formula & symmetry & case & theory & remark & result \\
\hline
Pt$_7$NiGe$_3$Si$_5$ & Pm & - & r²SCAN & - & density of states N(E) averaged over approximately E$_F$ ± 0.4 eV 0.257 states/eV per atom \\
CdHgSeTe & P3m1 & - & PET-MAD-S 1.6 (machine-learned potential) & - & softest optical mode frequency at q = 0 (negative if unstable) 20.87 cm^-1 \\
La2MnCoPb2 & P-4m2 & - & LDA (VWN) & - & net spin moment 0.66 μB/atom \\
MgCdGe$_2$O$_6$ & R3 & same cell size and shape as MgCdSn$_2$O$_6$ & GGA-PBE & - & average distance from each atom to its closest neighbor 2.055 Å; average distance from the Ge site to its 6 nearest neighbors 2.023 Å \\
HfMoTi$_2$O$_8$ & Pmmm & - & revTPSS & - & calculated energy band gap 0.00 eV \\
Tl6SiGeF14 & Cmmm & at 3 GPa & r²SCAN & - & m$_h$* (harmonic average over directions) 1.120 m0 \\
ZrNBr & - & sheet, -1% biaxial strain in its plane & HSE & - & IP 6.85 eV \\
MgZn3O4 & Pmm2 & -1.5% biaxial strain in the (001) plane & rigid-ion Morse (force field) & - & strain energy per atom 1.336 meV atom⁻¹; direction-averaged in-plane stress σ$_{ip}$ (positive for tension) -1.264 GPa \\
IrCu$_3$Al$_8$ & C222 & - & r²SCAN & - & lattice parameter a 4.861 Å; b-axis lattice constant 8.464 Å; unit-cell parameter c 8.605 Å; ρ$_{calc}$ 5.616 g/cm^3; average distance from each atom to its closest neighbor 2.521 Å; shortest Ir–neighbor distance in the first coordination shell 2.431 Å \\
AuZn$_2$ & Fm$\bar{3}$m & - & GGA-PBEsol & - & ρ$_{calc}$ 10.13 g/cm^3; average distance from each atom to its closest neighbor 2.594 Å; lattice parameter a 5.990 Å; average distance from the Zn site to its 4 nearest neighbors 2.594 Å \\
PdNiSi$_2$ & Pmc2$_1$ & [001] axis strained by +2%, remaining dimensions unchanged & GGA-PBEsol & doubtful & strain energy per atom 4.723 meV atom⁻¹ \\
CsBe$_2$BO$_3$F$_2$ & R32 & - & GGA-PBEsol & without LO-TO splitting & ω$_{max}$(Γ) 1282 cm^-1 \\